Computed values

Task: estimate the RPBE result for interstitial B at the coincidence interface of NiAl(110) with Ta-terminated WC-type TaN(0001) (one solute atom per 1.51 nm², matched at 13:20 surface cells, rotated by 16.1°, TaN strained by 1.5% and -0.6%) (remark: not checked against measurements; an idealized interface, with no sites tried inside the TaN).
Answer: segregation energy from an interstitial site in bulk NiAl (negative if bound) (most stable site) -3.05 eV